DFT results

## amorphous In-Ga oxide (In:Ga = 1:5), O atom (bonded to 3 Ga at 1.88 to 2.06 Å), defect-free, quenched sample 5
LAK on r2SCAN geometries results
remark: such values missed their lab check; a learned potential made the glass
quadrupole coupling C_Q of ¹⁷O: 2.87 MHz

## In-Ga-Zn oxide (amorphous, 2:3:1 metal atomic ratio), O atom (bonded to 2 In and 2 Ga; to 1 In and 2 Ga without the defect; 2.94 Å from the defect) at interstitial H (charge -1; as H on metal; nearest metals In at 1.7 Å, In at 3.0 Å, Ga at 3.1 Å, Ga at 3.3 Å and Ga at 3.6 Å)
LAK on r2SCAN geometries results
remark: such values missed their lab check; a learned potential made the glass; usually not the lowest form at this charge; the sign means little, as η is near 1
quadrupole coupling C_Q of ¹⁷O: 2.84 MHz

## indium zinc oxide (amorphous, 1 In per 2 Zn), O atom (bonded to 2 In and 2 Zn; 3.65 Å from the defect) at interstitial H (charge -1; as H on metal; nearest metals Zn at 1.7 Å, Zn at 1.8 Å, In at 2.9 Å, Zn at 3.0 Å and Zn at 3.2 Å)
HSE06 on r2SCAN geometries results
remark: such values missed their lab check; a learned potential made the glass; usually not the lowest form at this charge
quadrupole coupling C_Q of ¹⁷O: 1.68 MHz

## indium zinc oxide (amorphous, 1 In per 3 Zn), O atom (bonded to 2 In and 1 Zn; 2.91 Å from the defect) at an O vacancy with one H 3.2 Å away (charge -1; as H on metal; the missing O was bonded to 4 Zn; the metals nearest to the vacant site are Zn at 1.5 Å, Zn at 1.6 Å, Zn at 2.0 Å, Zn at 2.7 Å and Zn at 3.2 Å)
DFT-r2SCAN results
remark: such values missed their lab check; a learned potential made the glass; it may ionize in a larger cell; metals trap two of the electrons, and in HSE06 such forms are almost never as stable as charge +1
quadrupole coupling C_Q of ¹⁷O: 5.51 MHz
field-gradient asymmetry η: 0.05

## amorphous In-Ga-Zn oxide (In:Ga:Zn = 1:1:2), O atom (bonded to 2 In and 2 Zn; 3.01 Å from the defect) at interstitial H (charge -1; as a hydroxyl; nearest metals Zn at 2.5 Å, Zn at 2.6 Å, Zn at 2.6 Å, Zn at 2.6 Å and In at 2.7 Å)
LAK on r2SCAN geometries results
remark: such values missed their lab check; a learned potential made the glass; it may ionize in a larger cell; metals trap two of the electrons, and in HSE06 such forms are almost never as stable as charge +1; includes a lasting rearrangement of the glass
quadrupole coupling C_Q of ¹⁷O: 1.88 MHz

## In-Ga-Zn oxide (amorphous, 5:1:6 metal atomic ratio), O atom (bonded to 2 In and 2 Zn; 3.89 Å from the defect) at an O vacancy holding one H (charge +1; as H on metal; the missing O was bonded to 3 In; nearest metals In at 2.1 Å, In at 2.3 Å, In at 2.5 Å, Zn at 3.4 Å and In at 3.5 Å)
DFT-r2SCAN results
remark: such values missed their lab check; a learned potential made the glass
quadrupole coupling C_Q of ¹⁷O: 6.38 MHz
field-gradient asymmetry η: 0.03

## amorphous In-Ga oxide (In:Ga = 2:1), O atom (bonded to 2 In and 2 Ga; 2.63 Å from the defect) at an O vacancy (charge +2; the missing O was bonded to 2 In and 1 Ga; nearest metals Ga at 2.0 Å, In at 2.0 Å, In at 2.5 Å, In at 3.4 Å and In at 3.4 Å)
DFT-r2SCAN results
remark: such values missed their lab check; a learned potential made the glass
quadrupole coupling C_Q of ¹⁷O: 1.65 MHz
field-gradient asymmetry η: 0.78

## indium zinc oxide (amorphous, 2 In per 1 Zn), O atom (bonded to 1 In and 3 Zn; 3.34 Å from the defect) at an O vacancy with one H 3.8 Å away (charge -1; as H on metal; the missing O was bonded to 3 In and 1 Zn; the metals nearest to the vacant site are Zn at 1.8 Å, In at 1.8 Å, In at 2.2 Å, Zn at 2.9 Å and In at 3.2 Å)
LAK on r2SCAN geometries results
remark: such values missed their lab check; a learned potential made the glass; it may ionize in a larger cell; metals trap two of the electrons, and in HSE06 such forms are almost never as stable as charge +1
quadrupole coupling C_Q of ¹⁷O: 1.33 MHz

## indium gallium oxide (amorphous, 1 In per 2 Ga), O atom (bonded to 1 In and 2 Ga; 3.34 Å from the defect) (the higher in coupling of 2 such) at an O vacancy (charge 0; the missing O was bonded to 3 In and 1 Ga; nearest metals In at 1.7 Å, Ga at 2.1 Å, In at 2.3 Å, In at 2.4 Å and Ga at 3.0 Å)
DFT-r2SCAN results
remark: such values missed their lab check; a learned potential made the glass
quadrupole coupling C_Q of ¹⁷O: -2.55 MHz
field-gradient asymmetry η: 0.85

## indium zinc oxide (amorphous, 5 In per 1 Zn), O atom (bonded to 3 In; 3.91 Å from the defect) at interstitial H (charge -1; as a hydroxyl; nearest metals In at 2.7 Å, In at 2.7 Å, In at 2.9 Å, In at 3.3 Å and In at 3.3 Å)
HSE06 on r2SCAN geometries results
remark: such values missed their lab check; a learned potential made the glass; metals trap two of the electrons, and in HSE06 such forms are almost never as stable as charge +1; includes a lasting rearrangement of the glass
quadrupole coupling C_Q of ¹⁷O: 5.44 MHz

## In-Ga-Zn oxide (amorphous, 3:1:1 metal atomic ratio), O atom (bonded to 1 In and 2 Ga; 3.56 Å from the defect) at interstitial H (charge -1; as H on metal; nearest metals Zn at 1.6 Å, Ga at 1.8 Å, In at 3.1 Å, In at 3.3 Å and In at 3.3 Å)
DFT-r2SCAN results
remark: such values missed their lab check; a learned potential made the glass; usually not the lowest form at this charge
quadrupole coupling C_Q of ¹⁷O: 3.53 MHz
field-gradient asymmetry η: 0.37

## gallium zinc oxide (amorphous, 5 Ga per 1 Zn), O atom (bonded to 2 Ga and 1 Zn at 1.80 to 2.03 Å), no defects, quench #7
LAK on r2SCAN geometries results
remark: such values missed their lab check; a learned potential made the glass
quadrupole coupling C_Q of ¹⁷O: 3.71 MHz

## amorphous In-Ga-Zn oxide (In:Ga:Zn = 3:2:1), O atom (bonded to 2 In, 1 Ga and 1 Zn at 1.81 to 2.47 Å), defect-free, quenched sample 5
LAK on r2SCAN geometries results
remark: such values missed their lab check; a learned potential made the glass
quadrupole coupling C_Q of ¹⁷O: 3.05 MHz

## In-Ga-Zn oxide (amorphous, 1:4:1 metal atomic ratio), O atom (bonded to 1 In and 2 Ga; 3.42 Å from the defect) at an O vacancy (charge 0; the missing O was bonded to 1 In, 2 Ga and 1 Zn; nearest metals Ga at 1.5 Å, Zn at 1.7 Å, Ga at 2.3 Å, In at 2.3 Å and Ga at 3.5 Å)
DFT-r2SCAN results
remark: such values missed their lab check; a learned potential made the glass
quadrupole coupling C_Q of ¹⁷O: 5.16 MHz
field-gradient asymmetry η: 0.64

## amorphous In2O3, O atom (bonded to 4 In; 2.85 Å from the defect) at interstitial H (charge -1; as a hydroxyl; nearest metals In at 2.4 Å, In at 2.5 Å, In at 2.7 Å, In at 2.9 Å and In at 2.9 Å)
DFT-r2SCAN results
remark: such values missed their lab check; a learned potential made the glass; it may ionize in a larger cell; metals trap two of the electrons, and in HSE06 such forms are almost never as stable as charge +1; includes a lasting rearrangement of the glass
quadrupole coupling C_Q of ¹⁷O: 2.35 MHz
field-gradient asymmetry η: 0.31

## amorphous InGaZnO4 (cooled at 3 K/ps), O atom (bonded to 3 In; to 2 In and 1 Ga without the defect; 3.30 Å from the defect) at interstitial H (charge -1; as H on metal; nearest metals Zn at 1.6 Å, Ga at 1.7 Å, Zn at 3.0 Å, Ga at 3.2 Å and In at 3.3 Å)
HSE06 on r2SCAN geometries results
remark: such values missed their lab check; a learned potential made the glass; usually not the lowest form at this charge
quadrupole coupling C_Q of ¹⁷O: 3.51 MHz

## indium zinc oxide (amorphous, 1 In per 5 Zn), O atom (bonded to 1 In and 3 Zn; 3.43 Å from the defect) at an O vacancy with one H 2.2 Å away (charge -1; as H on metal; the missing O was bonded to 4 Zn; the metals nearest to the vacant site are Zn at 1.6 Å, Zn at 1.6 Å, Zn at 1.9 Å, Zn at 2.3 Å and Zn at 3.4 Å)
LAK on r2SCAN geometries results
remark: such values missed their lab check; a learned potential made the glass; it may ionize in a larger cell; metals trap two of the electrons, and in HSE06 such forms are almost never as stable as charge +1
quadrupole coupling C_Q of ¹⁷O: 1.63 MHz

## gallium zinc oxide (amorphous, 2 Ga per 1 Zn), O atom (bonded to 3 Ga at 1.88 Å), no defects, quench #3
LAK on r2SCAN geometries results
remark: such values missed their lab check; a learned potential made the glass
quadrupole coupling C_Q of ¹⁷O: 5.44 MHz

## indium zinc oxide (amorphous, 1 In per 1 Zn), O atom (bonded to 2 In and 2 Zn; 3.39 Å from the defect) at an O vacancy holding one H (charge -1; as H on metal; the missing O was bonded to 1 In and 2 Zn; nearest metals Zn at 1.7 Å, In at 1.9 Å, Zn at 2.0 Å, Zn at 3.1 Å and Zn at 3.4 Å)
LAK on r2SCAN geometries results
remark: such values missed their lab check; a learned potential made the glass; it may ionize in a larger cell; metals trap two of the electrons, and in HSE06 such forms are almost never as stable as charge +1
quadrupole coupling C_Q of ¹⁷O: -1.24 MHz

## amorphous In-Ga-Zn oxide (In:Ga:Zn = 1:3:6), O atom (bonded to 1 Ga and 2 Zn; to 1 In, 1 Ga and 2 Zn without the defect; 3.07 Å from the defect) at an O vacancy holding one H (charge +1; as H on metal; the missing O was bonded to 1 In, 1 Ga and 2 Zn; nearest metals Zn at 1.9 Å, Zn at 2.0 Å, Ga at 2.4 Å, In at 2.4 Å and Zn at 2.9 Å)
DFT-r2SCAN results
remark: such values missed their lab check; a learned potential made the glass
quadrupole coupling C_Q of ¹⁷O: 5.05 MHz
field-gradient asymmetry η: 0.31

## amorphous Ga2O3 (a-Ga2O3), O atom (bonded to 3 Ga; 3.54 Å from the defect) at interstitial H (charge +1; as a hydroxyl; nearest metals Ga at 2.3 Å, Ga at 2.4 Å, Ga at 2.4 Å, Ga at 2.5 Å and Ga at 2.9 Å)
LAK on r2SCAN geometries results
remark: such values missed their lab check; a learned potential made the glass
quadrupole coupling C_Q of ¹⁷O: 6.04 MHz

## In-Ga-Zn oxide (amorphous, 10:1:1 metal atomic ratio), O atom (bonded to 2 In and 1 Ga; 3.57 Å from the defect) at an O vacancy with one H 2.5 Å away (charge -1; as H on metal; the missing O was bonded to 3 In and 1 Ga; the metals nearest to the vacant site are Ga at 1.6 Å, In at 2.1 Å, In at 2.2 Å, In at 2.4 Å and In at 3.6 Å)
LAK on r2SCAN geometries results
remark: such values missed their lab check; a learned potential made the glass; the structure isn't a minimum in HSE06; metals trap two of the electrons, and in HSE06 such forms are almost never as stable as charge +1
quadrupole coupling C_Q of ¹⁷O: -4.71 MHz

## gallium zinc oxide (amorphous, 1 Ga per 1 Zn), O atom (bonded to 1 Ga and 3 Zn; 3.36 Å from the defect) at an O vacancy (charge +2; the missing O was bonded to 1 Ga and 2 Zn; nearest metals Zn at 1.9 Å, Ga at 2.4 Å, Zn at 2.4 Å, Ga at 2.7 Å and Zn at 2.8 Å)
DFT-r2SCAN results
remark: such values missed their lab check; a learned potential made the glass
quadrupole coupling C_Q of ¹⁷O: -1.31 MHz
field-gradient asymmetry η: 0.86

## amorphous In-Ga-Zn oxide (In:Ga:Zn = 2:1:1), O atom (bonded to 1 In, 1 Ga and 1 Zn at 1.83 to 2.17 Å), defect-free, quenched sample 8
LAK on r2SCAN geometries results
remark: such values missed their lab check; a learned potential made the glass
quadrupole coupling C_Q of ¹⁷O: 2.09 MHz